Simulation summary

GaAlB₂AsP₃ (Pm, monoclinic) | SCAN (remark: doubtful: it includes the strain energy of another functional's geometry) | mixing energy relative to GaAlB₂P₄ and GaAlB₂As₄ in the Pm structure: -33.17 meV atom⁻¹